Simulation summary

formula & symmetry & method & integrated solar absorptance A$_{sol}$ of an optically flat surface [%] & visible light transmittance of a film 200 nm thick [%] & localized surface plasmon resonance quality factor −ε$_1$/ε$_2$ at 555 nm & reflectance (555 nm) [%] & ΔR between polarizations at 555 nm [points] \\
\hline
tetragonal B$_2$Fe$_4$MnSi & I4/mcm & r2SCAN & 42 & 0.00 & 0.12 & 54 & 2 \\